At the PBE0-D3(BJ) level, the gas-phase reaction AlF3(NHMe2) → AlF3 + HNMe2 shows a Al-N distance to the leaving ligand in the reactant of 1.980 Å, a total Wiberg-Mayer bond order to the leaving ligand of 0.40, a relaxed force constant of the bond that breaks of 161 N/m, a Bader charge on the leaving ligand in the reactant of 0.06 e and an electronic dissociation energy to unrelaxed fragments of 234 kJ/mol.